Relaxed structures from a DFT study of O on C's site at the 30° Shockley partial in C (Fd-3m)

They can include metastable forms and reference structures, such as a clean host or a free molecule. Learned potentials proposed many of the starting structures, and made any amorphous part.

The defect in the dipole's cell (C575O, charge +1, net moment 1 μB), relaxed in r2SCAN:
576
Lattice="13.4648 -12.3769 0.6472 12.7765 12.3769 -0.4994 0 0 10.0687" pbc="T T T"
C 7.856 5.92 -0.177
C 10.813 3.852 -0.057
C 16.62 4.382 -0.076
C 12.256 5.909 -0.055
C 16.61 5.913 -0.088
C 9.328 6.432 -0.111
C 13.711 6.421 -0.05
C 18.055 6.43 -0.131
C 9.341 7.985 -0.093
C 9.402 1.783 -0.024
C 13.776 1.8 0.011
C 10.849 2.31 -0.018
C 15.212 2.32 -0.011
C 15.181 3.86 -0.045
C 12.267 4.368 -0.045
C 13.719 7.961 -0.036
C 10.817 8.487 -0.044
C 15.169 8.47 -0.045
C 10.856 10.029 0.007
C 15.192 10.01 -0.009
C 12.329 10.545 0.03
C 8.116 -0.292 0.133
C 12.4 -0.262 0.084
C 9.509 0.238 0.076
C 13.833 0.257 0.065
C 8.142 -1.853 0.205
C 18.381 -4.36 0.31
C 6.736 -3.942 0.31
C 6.734 -2.455 0.302
C 5.28 -4.429 0.372
C 19.854 -3.83 0.38
C 19.856 -2.253 0.372
C 3.85 -1.86 0.466
C 21.377 -1.77 0.607
C 3.884 -0.282 0.558
C 2.503 0.251 0.622
C 2.628 1.815 0.741
C 25.879 -0.264 0.76
C 24.462 0.267 0.798
C 4.129 2.317 0.804
C 21.507 -0.219 0.87
C 4.161 3.864 0.863
C 21.669 2.39 0.994
C 21.683 3.914 1.008
C 5.643 4.359 0.977
C 7.121 6.446 1.045
C 20.231 1.909 1.121
C 8.607 3.843 1.139
C 18.784 4.419 1.114
C 18.781 5.936 1.107
C 6.025 -0.436 1.2
C 7.182 1.745 1.155
C 8.638 2.295 1.187
C 17.37 2.344 1.209
C 13.003 3.854 1.224
C 17.349 3.881 1.173
C 10.07 4.366 1.178
C 14.449 4.371 1.214
C 10.062 5.914 1.167
C 14.437 5.908 1.204
C 11.526 6.424 1.198
C 15.884 6.422 1.184
C 11.539 7.968 1.216
C 15.888 7.955 1.193
C 13.001 8.479 1.233
C 14.575 -0.256 1.336
C 18.89 -0.21 1.329
C 11.659 0.252 1.333
C 16.002 0.268 1.314
C 11.594 1.795 1.267
C 15.945 1.812 1.252
C 13.036 2.313 1.258
C 13.036 10.022 1.275
C 14.492 10.537 1.277
C 11.751 -10.541 1.383
C 13.207 -10.027 1.385
C 13.24 -8.484 1.428
C 14.702 -7.974 1.446
C 13.235 -3.859 1.441
C 13.2 -2.318 1.408
C 10.289 -1.815 1.418
C 14.642 -1.8 1.401
C 10.228 -0.271 1.36
C 7.346 0.203 1.351
C 10.351 -7.957 1.47
C 10.354 -6.425 1.479
C 14.713 -6.43 1.465
C 11.802 -5.912 1.46
C 16.177 -5.919 1.497
C 11.789 -4.374 1.451
C 16.168 -4.371 1.487
C 8.887 -3.881 1.495
C 17.631 -3.849 1.528
C 8.861 -2.344 1.464
C 17.598 -2.302 1.483
C 6.008 -1.909 1.549
C 19.055 -1.752 1.518
C 20.214 0.434 1.465
C 19.118 -6.451 1.62
C 7.456 -5.934 1.559
C 7.451 -4.415 1.555
C 20.596 -4.364 1.687
C 4.557 -3.916 1.655
C 4.572 -2.393 1.67
C 22.079 -3.87 1.798
C 4.736 0.213 1.793
C 22.114 -2.324 1.858
C 23.615 -1.821 1.919
C 1.784 -0.271 1.862
C 0.368 0.259 1.897
C 23.742 -0.256 2.035
C 22.361 0.277 2.096
C 4.864 1.765 2.059
C 22.392 1.856 2.193
C 6.385 2.248 2.303
C 6.384 3.824 2.286
C 20.96 4.427 2.29
C 7.857 5.919 2.341
C 19.504 2.455 2.363
C 19.502 3.942 2.354
C 7.858 4.355 2.357
C 16.62 4.384 2.442
C 16.611 5.916 2.431
C 9.328 6.43 2.407
C 18.055 6.436 2.388
C 9.342 7.982 2.425
C 18.12 0.288 2.54
C 9.394 1.782 2.496
C 13.777 1.801 2.529
C 18.095 1.851 2.463
C 10.846 2.308 2.502
C 15.212 2.322 2.507
C 10.811 3.852 2.461
C 15.181 3.861 2.473
C 12.267 4.367 2.473
C 12.256 5.909 2.463
C 13.711 6.422 2.467
C 13.721 7.963 2.481
C 10.817 8.486 2.475
C 15.174 8.473 2.472
C 10.856 10.029 2.524
C 15.205 10.015 2.507
C 13.914 -10.55 2.629
C 12.405 -0.261 2.602
C 16.727 -0.242 2.594
C 9.469 0.24 2.607
C 13.836 0.257 2.583
C 12.327 10.545 2.55
C 11.051 -10.014 2.669
C 15.386 -10.035 2.654
C 11.072 -8.474 2.706
C 15.424 -8.492 2.705
C 12.522 -7.965 2.698
C 12.529 -6.425 2.713
C 13.983 -5.914 2.718
C 9.618 -4.385 2.741
C 13.971 -4.372 2.71
C 11.058 -3.864 2.71
C 15.425 -3.857 2.723
C 11.026 -2.324 2.678
C 15.389 -2.315 2.685
C 8.119 -1.835 2.727
C 12.462 -1.804 2.655
C 16.834 -1.788 2.693
C 8.025 -0.3 2.661
C 16.899 -7.988 2.755
C 8.184 -6.434 2.793
C 16.911 -6.436 2.774
C 9.629 -5.916 2.751
C 18.383 -5.925 2.841
C 18.382 -4.361 2.826
C 6.716 -3.898 2.832
C 6.701 -2.353 2.823
C 5.276 -4.418 2.891
C 19.858 -3.833 2.895
C 19.862 -2.264 2.877
C 3.885 -1.859 2.982
C 21.4 -1.781 3.105
C 3.988 -0.302 3.064
C 2.549 0.246 3.123
C 20.273 0.432 3.181
C 25.873 -0.263 3.286
C 21.591 -0.225 3.309
C 24.46 0.267 3.319
C 2.639 1.81 3.253
C 4.134 2.309 3.317
C 4.164 3.861 3.378
C 20.258 1.909 3.535
C 21.681 2.398 3.486
C 21.689 3.918 3.517
C 5.645 4.357 3.493
C 18.785 4.421 3.633
C 18.781 5.936 3.629
C 7.121 6.446 3.562
C 7.16 1.738 3.682
C 8.631 2.29 3.707
C 17.372 2.344 3.724
C 8.603 3.841 3.657
C 13.003 3.854 3.742
C 17.35 3.881 3.693
C 10.069 4.364 3.696
C 14.449 4.37 3.732
C 10.061 5.913 3.685
C 14.437 5.908 3.722
C 11.526 6.424 3.716
C 15.884 6.421 3.703
C 11.538 7.968 3.733
C 15.887 7.952 3.713
C 18.967 -0.205 3.766
C 11.663 0.252 3.844
C 16.001 0.267 3.834
C 11.596 1.796 3.783
C 15.947 1.812 3.772
C 13.038 2.314 3.776
C 13.001 8.479 3.75
C 13.036 10.022 3.791
C 14.494 10.537 3.792
C 11.751 -10.541 3.901
C 13.207 -10.026 3.904
C 13.24 -8.483 3.946
C 13.201 -2.318 3.927
C 10.29 -1.815 3.929
C 14.643 -1.8 3.92
C 10.235 -0.27 3.868
C 14.575 -0.256 3.86
C 7.27 0.202 3.936
C 10.354 -7.955 3.984
C 14.702 -7.973 3.964
C 10.356 -6.424 3.996
C 14.713 -6.428 3.982
C 11.803 -5.911 3.977
C 16.178 -5.917 4.014
C 11.79 -4.374 3.969
C 16.17 -4.368 4.004
C 8.888 -3.881 4.006
C 13.236 -3.858 3.959
C 17.636 -3.845 4.043
C 8.863 -2.344 3.975
C 17.608 -2.294 3.995
C 19.078 -1.743 4.019
C 19.118 -6.452 4.136
C 7.456 -5.934 4.068
C 7.451 -4.415 4.062
C 20.596 -4.365 4.204
C 4.553 -3.92 4.179
C 4.562 -2.4 4.208
C 5.983 -1.906 4.16
C 22.078 -3.869 4.315
C 22.111 -2.322 4.371
C 23.607 -1.819 4.437
C 1.792 -0.272 4.371
C 4.657 0.219 4.377
C 0.37 0.258 4.406
C 5.969 -0.433 4.524
C 23.709 -0.253 4.557
C 22.295 0.289 4.597
C 4.842 1.775 4.588
C 22.369 1.853 4.702
C 6.378 2.259 4.824
C 6.381 3.828 4.805
C 20.962 4.42 4.803
C 19.531 2.38 4.855
C 19.519 3.906 4.858
C 7.857 4.356 4.875
C 7.856 5.92 4.858
C 16.611 5.912 4.949
C 9.327 6.432 4.925
C 18.056 6.43 4.907
C 9.34 7.986 4.942
C 18.202 0.299 5.035
C 9.402 1.783 5.011
C 13.778 1.8 5.048
C 18.12 1.836 4.971
C 10.849 2.31 5.018
C 15.214 2.32 5.024
C 10.813 3.853 4.978
C 15.182 3.86 4.991
C 12.267 4.368 4.99
C 16.622 4.381 4.959
C 12.256 5.909 4.981
C 13.71 6.421 4.985
C 13.718 7.961 4.999
C 10.815 8.488 4.992
C 15.169 8.47 4.99
C 10.853 10.032 5.04
C 15.192 10.01 5.027
C 13.915 -10.551 5.144
C 12.401 -0.261 5.121
C 16.768 -0.243 5.096
C 9.508 0.238 5.111
C 13.835 0.257 5.102
C 12.326 10.546 5.067
C 11.041 -10.017 5.184
C 15.388 -10.037 5.17
C 11.068 -8.476 5.223
C 15.425 -8.493 5.221
C 12.521 -7.966 5.215
C 12.528 -6.426 5.231
C 13.984 -5.913 5.235
C 13.973 -4.371 5.227
C 11.056 -3.864 5.227
C 15.428 -3.855 5.24
C 11.024 -2.324 5.195
C 15.395 -2.312 5.2
C 8.142 -1.853 5.24
C 12.46 -1.804 5.173
C 16.848 -1.785 5.205
C 8.116 -0.292 5.168
C 16.9 -7.99 5.271
C 8.182 -6.434 5.309
C 16.912 -6.436 5.291
C 9.628 -5.917 5.268
C 9.616 -4.385 5.259
C 18.382 -4.36 5.342
C 6.736 -3.942 5.346
C 6.734 -2.455 5.337
C 18.383 -5.924 5.358
C 5.28 -4.43 5.409
C 19.856 -3.831 5.411
C 19.86 -2.258 5.391
C 3.85 -1.86 5.502
C 21.382 -1.779 5.616
C 3.883 -0.282 5.594
C 2.502 0.251 5.658
C 25.87 -0.264 5.801
C 21.521 -0.229 5.815
C 24.446 0.268 5.833
C 2.627 1.815 5.776
C 4.129 2.317 5.839
C 4.161 3.864 5.898
C 21.673 2.391 6.007
C 21.684 3.912 6.034
C 5.643 4.359 6.012
C 20.242 0.425 6.075
C 20.251 1.889 6.095
C 18.792 4.401 6.145
C 18.785 5.926 6.144
C 7.12 6.447 6.08
C 6.025 -0.436 6.235
C 7.182 1.745 6.189
C 8.638 2.295 6.221
C 17.383 2.336 6.238
C 8.607 3.844 6.173
C 17.355 3.873 6.207
C 10.07 4.366 6.213
C 14.45 4.37 6.249
C 10.061 5.915 6.202
C 14.438 5.908 6.239
C 11.526 6.425 6.233
C 15.885 6.421 6.219
C 15.889 7.954 6.228
C 18.954 -0.215 6.348
C 16.021 0.267 6.344
C 11.594 1.795 6.301
C 15.955 1.809 6.285
C 13.038 2.313 6.293
C 13.004 3.854 6.259
C 11.537 7.97 6.251
C 13 8.48 6.268
C 13.033 10.022 6.311
C 14.491 10.537 6.313
C 11.744 -10.542 6.417
C 13.204 -10.028 6.42
C 13.202 -2.317 6.443
C 14.647 -1.799 6.435
C 10.228 -0.272 6.395
C 14.585 -0.257 6.371
C 7.346 0.203 6.386
C 11.66 0.252 6.369
C 13.238 -8.485 6.463
C 10.351 -7.958 6.501
C 14.702 -7.974 6.481
C 10.354 -6.426 6.513
C 14.713 -6.429 6.499
C 11.802 -5.912 6.494
C 16.178 -5.918 6.531
C 11.789 -4.375 6.485
C 16.17 -4.369 6.521
C 8.887 -3.883 6.53
C 13.236 -3.858 6.476
C 8.861 -2.345 6.498
C 17.607 -2.297 6.513
C 10.289 -1.815 6.452
C 19.073 -1.749 6.545
C 7.457 -5.938 6.593
C 7.451 -4.417 6.59
C 17.635 -3.846 6.56
C 6.008 -1.909 6.584
C 19.118 -6.45 6.654
C 20.595 -4.361 6.721
C 4.557 -3.917 6.691
C 4.572 -2.393 6.706
C 22.075 -3.864 6.834
C 4.736 0.213 6.828
C 22.106 -2.311 6.886
C 1.78 -0.271 6.897
C 0.361 0.259 6.933
C 23.603 -1.817 6.955
C 23.706 -0.255 7.079
C 22.288 0.297 7.123
C 4.864 1.765 7.093
C 22.368 1.855 7.223
C 6.385 2.248 7.338
C 6.384 3.824 7.321
C 20.961 4.415 7.322
C 19.519 2.387 7.393
C 19.515 3.91 7.387
C 7.858 4.356 7.391
C 7.856 5.921 7.375
C 9.326 6.433 7.441
C 18.058 6.429 7.422
C 9.394 1.782 7.531
C 18.109 1.836 7.499
C 10.846 2.308 7.536
C 15.217 2.319 7.54
C 10.811 3.852 7.495
C 15.184 3.859 7.507
C 12.267 4.367 7.507
C 16.625 4.379 7.475
C 12.256 5.909 7.497
C 16.613 5.912 7.464
C 13.711 6.422 7.501
C 9.338 7.988 7.46
C 13.72 7.963 7.515
C 10.813 8.489 7.509
C 15.174 8.473 7.506
C 15.204 10.015 7.541
C 12.407 -0.261 7.636
C 16.755 -0.245 7.624
C 9.469 0.24 7.641
C 13.841 0.257 7.616
C 18.177 0.291 7.578
C 13.78 1.8 7.563
C 10.849 10.032 7.56
C 12.322 10.546 7.585
C 13.91 -10.55 7.664
C 11.039 -10.017 7.704
C 15.385 -10.035 7.689
C 11.066 -8.477 7.741
C 15.423 -8.492 7.74
C 12.519 -7.967 7.732
C 12.527 -6.427 7.748
C 13.972 -4.372 7.744
C 11.057 -3.865 7.744
C 11.026 -2.325 7.712
C 15.392 -2.314 7.718
C 12.463 -1.805 7.689
C 16.842 -1.787 7.724
C 8.025 -0.301 7.695
C 16.899 -7.988 7.789
C 8.183 -6.441 7.827
C 16.912 -6.435 7.809
C 9.628 -5.92 7.785
C 13.983 -5.914 7.752
C 9.617 -4.388 7.776
C 15.427 -3.856 7.757
C 8.119 -1.835 7.761
C 18.383 -5.923 7.876
C 5.278 -4.421 7.925
C 18.382 -4.357 7.86
C 6.717 -3.9 7.866
C 19.858 -3.829 7.932
C 6.701 -2.354 7.857
C 19.857 -2.252 7.91
C 3.885 -1.859 8.016
C 21.377 -1.769 8.145
C 3.988 -0.302 8.098
C 2.549 0.246 8.156
C 25.862 -0.263 8.32
C 2.639 1.811 8.287
C 21.582 -0.225 8.371
C 24.438 0.269 8.358
C 4.134 2.309 8.35
C 4.164 3.861 8.412
C 21.672 2.381 8.535
C 5.645 4.358 8.528
C 20.236 1.939 8.629
C 21.679 3.913 8.557
C 7.12 6.447 8.597
O 20.237 0.439 8.653
C 7.16 1.738 8.716
C 8.631 2.289 8.741
C 8.603 3.841 8.691
C 17.352 3.875 8.727
C 10.069 4.364 8.73
C 18.79 4.404 8.668
C 10.061 5.913 8.718
C 18.784 5.928 8.661
C 11.526 6.424 8.749
C 15.884 6.42 8.736
C 15.887 7.952 8.746
C 11.596 1.795 8.816
C 15.95 1.81 8.805
C 13.038 2.313 8.809
C 17.377 2.338 8.761
C 13.004 3.854 8.775
C 14.45 4.37 8.765
C 14.437 5.907 8.755
C 11.538 7.969 8.767
C 13.001 8.479 8.783
C 13.035 10.022 8.824
C 14.494 10.537 8.825
C 11.741 -10.542 8.937
C 13.202 -10.027 8.938
C 10.235 -0.27 8.902
C 14.579 -0.257 8.891
C 18.883 -0.221 8.866
C 11.663 0.252 8.877
C 16.01 0.266 8.867
C 13.237 -8.484 8.981
C 10.35 -7.962 9.021
C 14.701 -7.973 8.998
C 10.352 -6.428 9.031
C 14.713 -6.428 9.017
C 11.801 -5.914 9.011
C 16.178 -5.917 9.048
C 11.788 -4.375 9.003
C 16.17 -4.367 9.038
C 8.887 -3.883 9.04
C 13.235 -3.859 8.993
C 8.863 -2.345 9.009
C 13.201 -2.318 8.96
C 17.6 -2.292 9.032
C 10.29 -1.815 8.963
C 14.644 -1.8 8.953
C 7.27 0.202 8.97
C 7.457 -5.938 9.102
C 7.451 -4.418 9.096
C 17.637 -3.844 9.079
C 19.082 -1.741 9.071
C 19.118 -6.451 9.171
C 20.594 -4.361 9.24
C 4.553 -3.92 9.212
C 4.562 -2.4 9.241
C 5.983 -1.906 9.194
C 22.074 -3.863 9.352
C 22.104 -2.311 9.417
C 1.792 -0.272 9.401
C 4.657 0.219 9.411
C 0.371 0.259 9.437
C 23.602 -1.817 9.476
C 5.969 -0.433 9.558
C 23.698 -0.253 9.605
C 4.842 1.775 9.622
C 22.269 0.295 9.672
C 22.361 1.854 9.756
C 6.381 3.828 9.839
C 20.959 4.419 9.845
C 6.378 2.259 9.858
C 19.523 2.371 9.934
C 19.516 3.908 9.908
C 7.857 4.356 9.908
C 18.107 1.837 10.018
C 16.751 -0.247 10.141
C 18.185 0.295 10.109
C 13.915 -10.551 10.177
C 11.038 -10.018 10.224
C 15.388 -10.037 10.203
C 12.519 -7.967 10.25
C 11.023 -2.324 10.229
C 15.39 -2.314 10.235
C 12.459 -1.805 10.207
C 16.839 -1.788 10.245
C 11.065 -8.478 10.26
C 15.425 -8.493 10.254
C 16.9 -7.99 10.305
C 8.181 -6.434 10.345
C 12.527 -6.427 10.265
C 16.912 -6.436 10.325
C 9.627 -5.918 10.303
C 13.983 -5.914 10.27
C 9.615 -4.385 10.293
C 13.971 -4.372 10.261
C 11.056 -3.864 10.261
C 15.426 -3.857 10.274
C 18.383 -5.925 10.392
